At the HISS level, extra O atom at an interstitial site near the amorphous HfO2/amorphous InGa3Zn2O8 interface (0.1 Å into the amorphous HfO2 from interface 2, bonded to 1 In + 2 O at charge +2, bonded to 2 Ga + 1 In + 1 Zn at charge -2) (remark: one site in one model; the defect moves or rebonds away from this site; the same calculation in HSE06 missed its lab check) shows a thermodynamic transition level ε(0/-2) relative to the valence band maximum of amorphous InGa3Zn2O8 of 2.77 eV. At the TASK level, N on O's site near the interface of amorphous Al2O3 on amorphous InGa3Zn2O8 (5.2 Å into the amorphous Al2O3 from interface 1, at a site bonded to 4 Al) (remark: one site in one model; includes a wider rearrangement of the stack; not converged with the cell's size; the same calculation in HSE06 missed its lab check) shows a thermodynamic transition level ε(+5/+3) relative to the valence band maximum of amorphous InGa3Zn2O8 of 0.53 eV and a thermodynamic transition level ε(+3/+1) relative to the valence band maximum of amorphous InGa3Zn2O8 of 0.83 eV.